Calculations on Cd4SrBaAs4 (P-3m1, #164) ((1,1) superlattice) with LDA (remark: doubtful: the gap is so narrow that the bands may be crossed or inverted) yield a calculated E_gap of 0.06 eV.

With PBE0@PBE, we obtain for AsSI (Pnma) a calculated E_gap of 2.76 eV.